{"compound": "bare RuAl(110)", "system": "surface Ru atom (bonded to 6 Al and 4 Ru, and to C and Pt of the adsorbate; 0.2 Å above the adsorbate-free surface's top heavy atom) beside reacted Pt(MeCp)Me3 (split into C8H12Pt (on Al and Ru), CH3 (on Al and Ru) and H (on Ru)), coverage 1.00 per nm²", "method": "r²SCAN+rVV10", "remark": "other products may be lower", "shortest Ru-Al bond distance [Å]": 2.56, "maximum Ru–Al bond length [Å]": 2.76, "smallest bonded Ru–Ru distance [Å]": 2.95, "largest bond length d(Ru–Ru) [Å]": 3.14, "Ru–C(ads) bond length [Å]": 2.33, "Ru–Pt(ads) bond length [Å]": 2.74}